At the PET-MAD-S 1.6 (machine-learned potential) level, Ba2SiGeF12 (space group C2/m) shows a lowest zone-center optical phonon frequency (negative if imaginary) of -49.43 1/cm. According to PW91, LaZnPO (space group P4/nmm) (+1% biaxial strain in the (100) plane) has a lowest zone-center optical phonon frequency (negative if imaginary) of 68.96 1/cm. According to PET-OMat-S+D3(BJ) (machine-learned potential), AlIn3Sb2P2 (space group Amm2, no. 38) has a lowest zone-center optical phonon frequency (negative if imaginary) of 34.34 1/cm. According to PET-OMat-S (machine-learned potential), hcp Zn (+1% [0001] uniaxial strain) (remark: doubtful: it relaxed to a cell whose proportions differ from the given one's by over 8%) has a lowest zone-center optical phonon frequency (negative if imaginary) of 62.37 1/cm. At the r²SCAN level, rock-salt YSe (biaxially strained by -1.2% in the (001) plane) shows a lowest zone-center optical phonon frequency (negative if imaginary) of 201.1 1/cm. According to PET-OMAD-S (machine-learned potential), ZrTiN2 (space group P4/mmm) (-2.4% biaxial strain in the (001) plane) has a lowest zone-center optical phonon frequency (negative if imaginary) of 207.8 1/cm. According to PBE+D3(BJ), SnIn (space group P63/mmc, no. 194) (biaxially strained by +0.5% in the (11-20) plane) has a lowest zone-center optical phonon frequency (negative if imaginary) of 71.69 1/cm. According to GGA-PBEsol, quartz (SiO2) (space group P3121, no. 152) (biaxially strained by +1.2% in the (0001) plane) has a lowest zone-center optical phonon frequency (negative if imaginary) of 113.4 1/cm, a mean high-frequency relative permittivity of 2.450, a directionally averaged long-wavelength refractive index of 1.565 and a linear birefringence (e-ray index minus o-ray index) of 0.006. Experiment gives unstrained SiO2 (quartz, P3121) a refractive index of 1.544 (optical frequencies) and a size of the birefringence of 0.00891 (single crystal, at 750 nm). Experiment gives unstrained SiO2 (α-quartz, P3121) an electronic permittivity of 2.4. According to PET-OMat-S (machine-learned potential), VTaAl2O8 (space group Cm, no. 8) has a lowest zone-center optical phonon frequency (negative if imaginary) of 76.85 1/cm. At the Tersoff (force field) level, SiGe3 (space group P-4m2, no. 115) ((001) in-plane biaxial strain of +3.6%, no out-of-plane cell relaxation) shows a lowest zone-center optical phonon frequency (negative if imaginary) of 162.1 1/cm. At the GGA-PBEsol level, NiZnGe2 (space group P-3m1) shows a lowest zone-center optical phonon frequency (negative if imaginary) of 104.2 1/cm. At the r²SCAN level, marcasite FeS2 (space group Pnnm, no. 58) (biaxially strained by +1% in the (001) plane) shows a lowest zone-center optical phonon frequency (negative if imaginary) of 208.8 1/cm. According to MACE-MPA-0 (machine-learned potential), Sc2InLaO6 (space group R3, no. 146) has a lowest zone-center optical phonon frequency (negative if imaginary) of 70.58 1/cm. According to LDA, In2Cu (space group Fm-3m) has a lowest zone-center optical phonon frequency (negative if imaginary) of 127.6 1/cm. According to GGA-PBEsol, NbTaP2 (space group Imm2, no. 44) (biaxially strained by -3% in the (010) plane) has a lowest zone-center optical phonon frequency (negative if imaginary) of 173.4 1/cm. According to GGA-PBEsol, an atomically thin sheet of NbSe2 (in-plane strain: +1.2%, biaxial) has a lowest zone-center optical phonon frequency (negative if imaginary) of 121.2 1/cm. At the PET-OMat-S (machine-learned potential) level, cubic ZrN (+1% [111] uniaxial strain) shows a lowest zone-center optical phonon frequency (negative if imaginary) of 457.6 1/cm. According to GGA-PBEsol, Li4CaCdSn2 (space group R-3m) has a lowest zone-center optical phonon frequency (negative if imaginary) of 42.12 1/cm. According to MACE-MPA-0+D3(BJ) (machine-learned potential), K2HgTiTe4 (space group I-42m) (-1.5% biaxial strain in the (001) plane) has a lowest zone-center optical phonon frequency (negative if imaginary) of 23.14 1/cm. According to GGA-PBEsol, AlGaN2 (space group Pmc21, no. 26) has a lowest zone-center optical phonon frequency (negative if imaginary) of 140.1 1/cm. At the LDA level, an atomically thin sheet of ZrCl (in-plane strain: -0.8%, biaxial) shows a lowest zone-center optical phonon frequency (negative if imaginary) of 73.55 1/cm. At the WC level, macedonite (TiPbO3) (biaxially strained by +1.5% in the (100) plane) shows a lowest zone-center optical phonon frequency (negative if imaginary) of 60.06 1/cm. According to PET-OMAD-S (machine-learned potential), Ta2NbSi3C6 (space group P3m1) has a lowest zone-center optical phonon frequency (negative if imaginary) of 52.18 1/cm. According to PET-OMat-S (machine-learned potential), B20 CoSi (biaxially strained by -0.5% in the (001) plane) has a lowest zone-center optical phonon frequency (negative if imaginary) of 182.7 1/cm.